Computed values

SnGe5 (P-4m2), phosphorus at the germanium position (site 3 of 6), 1 in 20
functional: PET-OMAD-S (machine-learned potential)
substitution energy: 0.46 eV

PdTeI (P42/mmc), bromine at the tellurium position, 1 in 8
functional: DFT (PBEsol)
substitution energy: 0.17 eV

orthorhombic VInO4, palladium at the vanadium position, 1 in 6
functional: r2SCAN meta-GGA
substitution energy: 11.44 eV

anti-bixbyite Mg3N2, germanium at the magnesium position, 1 in 24
functional: SCAN+rVV10
remark: doubtful: it includes the strain energy of another functional's geometry
substitution energy: 3.52 eV

VAgSrO4 (P21/m), titanium at the vanadium position, 1 in 4
functional: r2SCAN meta-GGA
remark: doubtful: it relaxed to a cell whose proportions differ from the given one's by over 8%
substitution energy: 0.70 eV

In6N2P3As (P3m1), germanium at the phosphorus position (site 1 of 3), 1 in 9
functional: PET-OMat-S (machine-learned potential)
substitution energy: 1.48 eV

TiPdSi (Pnma), Ga substituting for Si, 1 in 16
functional: optB86b-vdW
remark: doubtful: it includes the strain energy of another functional's geometry
substitution energy: 0.77 eV

Ga2In3AsSb4 (P1), lead at the indium position (next to 1 As and 3 Sb), 1 in 9
functional: HSE06 hybrid DFT
remark: doubtful: it includes the strain energy of another functional's geometry
substitution energy: 1.31 eV